Formula & Symmetry & System & Method & Electron effective mass m* [m0] \\
\hline
monoclinic In6Ga2Se5S3 & Pm, No. 6 & (001) biaxial strain, ε = -1.6% & LDA & 0.11 \\